First-principles data

When B₆CaCrV [Imm2, orthorhombic] (biaxial ε∥ = -0.8%, (001) plane) is calculated with r2SCAN, the mean atomic volume is 9.3 Å^3/atom.
When S₂Ti [P4₂/mnm, tetragonal] is calculated with MS2, the electronic density of states near the Fermi level (within about 0.2 eV) is 0.062 states/eV per atom.
We ran r2SCAN+rVV10 on MoS₄Se₂Ta₂ [P6̄m2, hexagonal] (biaxial ε∥ = +3%, (0001) plane) and found that its electronic density of states near the Fermi level (within about 0.2 eV) is 0.596 states/eV per atom, its E_strain is 26.83 meV atom⁻¹ and its ⟨σ∥⟩ (tension positive) is 6.792 GPa.
We ran HSE06 on BaMg₂O₈P₂ [P3̄, trigonal] (-3% equibiaxial strain in (0001), other strain components zero) (remark: doubtful) and found that its mh* (harmonic average over directions) is 5.004 m_0.